gas-phase reaction ZrCl3(OiPr) → ZrCl2(OiPr) + Cl by PBE0-D3(BJ) -> Zr-L bond length in the reactant (L = leaving ligand, bound through Cl) 2.345 Å, cumulative Wiberg-Mayer bond order of the leaving ligand to the remaining fragment 0.97, relaxed force constant of the bond that breaks 228 N/m, Bader charge of the leaving ligand in the reactant -0.64 e, electronic dissociation energy to unrelaxed fragments 514 kJ mol⁻¹